Simulation summary

## α-cristobalite SiO2(101) with 4.9 single silanols per nm², band of the rock of CH3 bonded to N (mixed with the antisymmetric deformation of CH3 bonded to N; the 2nd highest in wavenumber of 5 such; one mode per cell) at the reacting site after the step O-H* + SiMe2(NMe2)2 → O-SiMe(NMe2)2* + CH4, 1.6 nm² cell
r2SCAN+rVV10 results
remark: the product may have lower forms
share of the named motion in the band: 56 %

## Si(100)-(2×1), with one H on each dimer atom, band of the skeletal bend at CH bonded to two C and Ru (mixed with the antisymmetric Ru-C stretch of CH bonded to two C and Ru; 2 modes per cell) at the reacting site after the step Si-H* + RuCp2 → Si-Ru(C5H5)* + CpH, 1.2 nm² cell
r2SCAN+rVV10 results
remark: the product may have lower forms
share of the named motion in the band: 68 %

## (101̄0) surface of AlN with one NH₂ group bonded to each outermost aluminum and one hydrogen atom to each outermost nitrogen, band of the umbrella of CH3 bonded to C (mixed with the wag of CH2 bonded to C and N; 4 modes per cell) at the reacting site after the step N-H* + Hf(NEtMe)4 → N-Hf(NEtMe)3* + HNEtMe, cell covering 0.9 square nanometres
r2SCAN+rVV10 results
remark: noisy force constants; the product may have lower forms
share of the named motion in the band: 66 %

## bare (0001)-oriented β-Si₃N₄ surface, band of the rock of CH3 bonded to C (mixed with the rock of CH3 bonded to N; rock of CH2 bonded to C and N; the 2nd highest in wavenumber of 4 such; 3 modes per cell) at the reacting site after the step Hf(NEtMe)4 → Hf(NEtMe)3* + NEtMe*, cell covering 1.5 square nanometres
r2SCAN+rVV10 results
remark: the product may have lower forms
share of the named motion in the band: 35 %

## (2×1)-reconstructed Si₀.₅Ge₀.₅(100) surface with each dimer atom capped by a single H, band of the bend of SiH bonded to three Ge (one mode per cell), cell covering 1.2 square nanometres
r2SCAN+rVV10 results
remark: one random arrangement of the alloy
share of the named motion in the band: 71 %

## hydroxylated (001) surface of monoclinic HfO₂ with 7.6 bridging OH groups per nm², band of the antisymmetric Hf-O stretch of O bonded to three Hf (mixed with the bend of OH bonded to three Hf; skeletal bend at Hf bonded to three Cl and three O; the 2nd highest in wavenumber of 3 such; one mode per cell) at the reacting site after the step O-H* + HfCl4 → O-HfCl3* + HCl, cell covering 1.1 square nanometres
r2SCAN+rVV10 results
remark: the product may have lower forms; less sure, as it couples to atoms that were held
share of the named motion in the band: 29 %

## hydroxylated α-Al2O3(0001), with 15.3 bridging OH per nm², band of the antisymmetric Si-Cl stretch of Cl bonded to Si (mixed with the skeletal bend at Si bonded to three Cl and O; 2 modes per cell) at the reacting site after the step O-H* + SiCl4 → O-SiCl3* + HCl, 1.4 nm² cell
r2SCAN+rVV10 results
remark: the product may have lower forms; less sure, as it couples to atoms that were held
share of the named motion in the band: 54 %